Crystal	Space group	experiment	Method	Incompressibility [GPa]
tetragonal Mg2CoRhNi4C2	I4/mmm, tetragonal	-	PET-OMat-S (machine-learned potential)	180
monoclinic In4GaAlAs5P	Cm, monoclinic	-	PET-OMAD-S (machine-learned potential)	60
rhombohedral BaCaPt3O8	R3m, rhombohedral	-	PBE	108
rhombohedral Cd2AsBr	R3m, rhombohedral	-	PBE+D3(BJ)	29
luzonite-type In0.25Ga0.75P	P-43m, cubic	-	PBEsol	79
rhombohedral V3CrTe6	R-3, rhombohedral	-	PET-OMat-S (machine-learned potential)	47
Sn2Si2Ge3C	Cm	-	PET-MAD-S 1.6 (machine-learned potential)	73
GaAlNP	R3m	-	PET-MAD-S 1.6 (machine-learned potential)	98
YAl5N6	C2/m	-	MACE-MPA-0 (machine-learned potential)	221
monoclinic Ga5AlP3N3	Cm, monoclinic	-	SevenNet-l3i5 (machine-learned potential)	84
trigonal Hg3Zn3STe5	P3m1, trigonal	-	SevenNet-l3i5+D3(BJ) (machine-learned potential)	45
trigonal InAl2P2As	P3m1, trigonal	-	PBEsol	75
cubic SnPb3S4	Pm-3m, cubic	-	PBEsol	60
W	-	bulk modulus = 299 GPa (single crystal, from elastic constants)	PET-OMat-S (machine-learned potential)	293
In4SbP3	P-43m	-	PBE	51
rhombohedral LiAg3H4F8	R-3m, rhombohedral	-	SevenNet-l3i5 (machine-learned potential)	36